Task: estimate the r2SCAN meta-GGA result for an Al interstitial defect (Alᵢ) in cubic Y₂O₃ in Ia3̄, #206.
Answer: Bader charge of the Al atom in charge state +3 2.54 e

Task: estimate the PBE0-D3(BJ)//ωB97X-D3(BJ) result for the Cl⁻ + GeCl₃⁺ ion-pair channel of gas-phase GeCl₄ under electron impact (remark: not checked against measurements).
Answer: 0 K thermochemical threshold energy 8.72 eV

Task: estimate the rev-vdW-DF2 result for cyclo-C(CHCH₃)CHCHCHCH adsorbed on the Ni/Si-terminated NiSi(111) surface.
Answer: ZPE change on adsorption 0.04 eV, total net Bader charge summed over the adsorbate atoms -1.10 e, work-function difference between the surface with and without the adsorbate, one adsorbate per 1.16 nm² -0.60 eV and largest harmonic frequency of the adsorbed species 3135 cm^-1

Q: What does r2SCAN+rVV10 give for tetrakis(dimethylamido)hafnium adsorbed on a full inhibitor layer of 2,2,6,6-tetramethyl-3,5-heptanedione (enol) (bound by Hthd + OH* → C11H19O2* + H2O; 1.4 per nm²) on amorphous SiO₂ with 4.1 OH/nm² (1.45 nm² cell) (remark: one patch of a glass that a learned potential made; the reference layer relaxed to a lower form; the slab has a lower form)?
A: The smallest separation between an Hf atom of the molecule and an H atom of an inhibitor is 3.30 Å, the precursor Hf height above the top non-hydrogen atom of the undisturbed layer is 0.3 Å and the Bader net charge of the adsorbate is 0.02 e.

Task: estimate the rev-vdW-DF2//r2SCAN+rVV10 result for the removal of one surface atom as Pt(g) on bare Pt(111) (0.80 nm² cell) (remark: not checked against measurements; an upper bound; r2SCAN+rVV10's magnetism here may be an artefact).
Answer: energy required for removal at the least strongly held site found, any ligands being taken from the surface 7.03 eV

Task: estimate the RPBE//rev-vdW-DF2 result for the dissociation of adsorbed AlHBr₂ into adsorbed AlBr₂ and H on the Al/Sc-terminated Al₃Sc(111) surface (remark: the top lies below the separated reactants or products).
Answer: forward activation barrier from the adsorbed reactant -0.01 eV and ETS relative to the gas-phase reactant -1.04 eV

Q: What does r2SCAN ΔSCF on r2SCAN+rVV10 geometries give for a C atom (bonded to 3 H and C; one of 2 alike) of intact adsorbed SiH3(NEt2) on clean Si(100)-p(2×2) with buckled dimers (coverage 0.85 per nm²) (remark: not checked against measurements; at best metastable, as a reacted form is lower)?
A: The core-level C 1s binding-energy shift (relative to C bonded to 3 H and C in gaseous SiH3(NEt2)) is -0.31 eV, the initial-state part of the C 1s shift (relative to C bonded to 3 H and C in gaseous SiH3(NEt2)) is 1.36 eV and the final-state (screening) part of the C 1s shift (relative to C bonded to 3 H and C in gaseous SiH3(NEt2)) is -1.67 eV.

Task: estimate the ωB97M-V//ωB97X-D3(BJ) result for the exit-channel complex of the gas-phase TaF₅ + Si₂H₆ → TaHF₄ + SiH₃SiH₂F ligand exchange (singlet) (remark: not checked against measurements).
Answer: enthalpy relative to the separated reactants at 298 K 18.1 kJ/mol